crystal	space group	method	result
erbium iron germanide (ErFe₂Ge₂)	I4/mmm, #139	DFT (r2SCAN)	minimum iron–germanium bond distance d_min 2.45 Å; minimum erbium–germanium bond distance d_min 3.01 Å
intermetallic MoCr₅Rh₆	P2/m, #10	DFT (r2SCAN)	mean atomic volume 13.8 A^3/atom
Y7Te	Cmcm	DFT (r2SCAN)	Y 4d projected DOS at the Fermi level (states/eV per Y atom) 0.72; Te 5s projected DOS at the Fermi level (states/eV per Te atom) 0.009; Te 5p projected DOS at the Fermi level (states/eV per Te atom) 0.049
Pt3Ag	Cmmm	DFT (r2SCAN)	σ_abs/V for a small spherical nanoparticle in water at λ = 400–700 nm 16 μm²/μm³; σ_abs/V for a small spherical nanoparticle in water at λ = 700–1350 nm 2.6 μm²/μm³
intermetallic Mg₂Ag₈Au	C2/m, #12	DFT (r2SCAN)	calculated band-gap energy 0.00 eV
intermetallic Mg₈RuIr₂	Immm, #71	DFT (r2SCAN)	intensity reflection coefficient at 450 nm 55 %; intensity reflection coefficient at 550 nm 58 %; intensity reflection coefficient at 633 nm 57 %; intensity reflection coefficient at 650 nm 57 %
Cu3Ni4ZrO12	Im-3	r2SCAN+U	average QTAIM charge of Cu 1.25 e; average QTAIM charge of Ni 1.48 e; average QTAIM charge of Zr 2.65 e; average QTAIM charge of O -1.03 e
thallium bismuth plutonium sulfide (Tl₂BiPuS₄)	P2/m, #10	r2SCAN+rVV10	mean atomic volume 26.9 A^3/atom
NaSr3Sb2H	Immm	r2SCAN+rVV10	electron effective mass along c 0.57 mₑ; effective mass of electrons along the crystallographic b axis 0.60 mₑ; electron effective mass along the a axis 1.7 mₑ
indium gallium germanide (In₃Ga₄Ge₂)	P6̄2m, #189	DFT (r2SCAN)	4p-projected electron count per Ga site in the occupied bands 1.8; normalized first moment of the occupied Ga 4p projected density of states about EF -4.20 eV; 4s-projected electron count per Ge site in the occupied bands 1.5; normalized first moment of the occupied Ge 4s projected density of states about EF -7.97 eV; 4p-projected electron count per Ge site in the occupied bands 2.7; normalized first moment of the occupied Ge 4p projected density of states about EF -3.43 eV
C₈H₈EuNO₉	P1̄, #2	r2SCAN+rVV10	elastic tensor component C44 12.2 GPa; elastic tensor component C55 11.1 GPa; elastic tensor component C66 13.0 GPa; elastic tensor component C14 -3.7 GPa; elastic tensor component C15 5.6 GPa; elastic tensor component C16 3.5 GPa
gold chromium tin sulfide (AuCrSnS₃)	Cmcm, #63	DFT (r2SCAN)	calculated band-gap energy 0.51 eV